Simulation summary

Y2GeCl2 [R-3m, #166]
functional: r2SCAN+rVV10
formation enthalpy: -1.96 eV per atom

ε-Zn(OH)2
functional: r2SCAN+rVV10
formation enthalpy: -1.30 eV per atom
experimental value: formation enthalpy = -153.5 kcal/mol, or -1.331 eV/atom (I, 298 K, stable form)

Rh3Cd2Ge [P-3m1, #164]
functional: r2SCAN
formation enthalpy: -0.29 eV per atom

CsRhPtPb2 [Cccm, #66]
functional: PBE
formation enthalpy: -0.16 eV per atom

BaSrP2O7 [Cmc21, #36]
functional: r2SCAN+rVV10
formation enthalpy: -3.04 eV per atom

NbON [P4/nmm, #129]
functional: r2SCAN+D4
formation enthalpy: -1.83 eV per atom

ScNi4Sn [F-43m, #216]
functional: r2SCAN
formation enthalpy: -0.38 eV per atom

CsScMo2O8 [P-3m1, #164]
functional: r2SCAN
formation enthalpy: -2.60 eV per atom

Cs2LiScCl6 [R-3m, #166]
functional: r2SCAN+rVV10
formation enthalpy: -2.47 eV per atom

TlSbO3 [R-3, #148]
functional: rev-vdW-DF2
formation enthalpy: -1.32 eV per atom

ScZrPo2Te2 [P2/m, #10]
functional: r2SCAN+rVV10
formation enthalpy: -0.95 eV per atom

LaTiRh [P4/nmm]
functional: r2SCAN
formation enthalpy: -0.58 eV per atom

ordered Rb0.5K0.5BiO3 [R-3, #148]
functional: r2SCAN
formation enthalpy: -1.28 eV per atom

ordered Ga0.75Al0.25As [P63mc, #186]
functional: r2SCAN+rVV10
formation enthalpy: -0.47 eV per atom

ThCu2AsN [Cmcm, #63]
functional: r2SCAN
formation enthalpy: -0.79 eV per atom

CsAu2Ge2 [Cmcm]
functional: PBE
formation enthalpy: -0.21 eV per atom